First-principles data

Q: What does r2SCAN meta-GGA give for monoclinic Ba2Sr3Ga2 (C2/m)?
A: The elastic constant (C11) is 26.9 GPa, the elastic constant (C12) is 11.4 GPa, the elastic constant (C13) is 12.7 GPa, the elastic constant (C22) is 27.3 GPa, the elastic constant (C23) is 4.9 GPa and the elastic constant (C33) is 26.9 GPa.

Q: What does r2SCAN meta-GGA give for monoclinic PdAu2Ga2 (C2/m)?
A: The elastic constant (C46) is 11.0 GPa.

Task: estimate the r2SCAN meta-GGA result for tetragonal Zr2VZnN (P4/mmm).
Answer: colour CIELAB (L*) 79, colour CIELAB (a*) 0.00, colour CIELAB (b*) 0.00 and colour CIELAB (C*) 0.00

Task: estimate the r2SCAN+rVV10 shifted to the HSE06 gap result for orthorhombic SrCaZnBi2 (Cmc21).
Answer: calculated onset above band gap 0.06 eV, onset of direct absorption at 10 per μm 1.73 eV, direct absorption at 589 nm 19 per μm and efficiency of an ideal solar cell 0.5 μm thick by direct absorption 8.5 %

Task: estimate the r2SCAN meta-GGA result for monoclinic RbLaCuO3 (C2/m).
Answer: hole mass (along b) 0.29 m_e and hole mass (along a) 13 m_e

Task: estimate the r2SCAN meta-GGA result for rhombohedral Sc2Mg2Rh3 (R-3m).
Answer: formation energy -0.7 eV per atom

Task: estimate the r2SCAN meta-GGA result for Ni3CuN (Pm-3m).
Answer: wavelength (dip in reflectance) 500 nm and reflectance (dip in reflectance) 29 %

Q: What does r2SCAN meta-GGA give for AgSb3S6 (P21/m)?
A: The volume is 24 Å³ per atom.

Task: estimate the r2SCAN+rVV10 shifted to the HSE06 gap result for K3Sc3NpS8 (R-3m).
Answer: refractive index at 589 nm (across c) 2.29 and refractive index at 589 nm (along c) 2.09

Q: What does r2SCAN + SOC give for orthorhombic GaPoBr (Pnnm)?
A: The valence spin splitting is 0.00 meV, the valence spin splitting coefficient α is 0.00 eV Å, the conduction spin splitting is 0.00 meV and the conduction spin splitting coefficient α is 0.00 eV Å.

Task: estimate the r2SCAN meta-GGA result for monoclinic Sc4Bi2PSe (P2/m).
Answer: field gradient Vzz (P) -0.56 ×10²¹ V/m², field gradient's asymmetry (P) 0.01, field gradient Vzz (Se) -3.15 ×10²¹ V/m² and field gradient's asymmetry (Se) 0.08

Task: estimate the r2SCAN meta-GGA result for orthorhombic ZrTi4Ni2 (Cmmm).
Answer: permittivity at 633 nm (ε1) -5.7 and permittivity at 633 nm (ε2) 27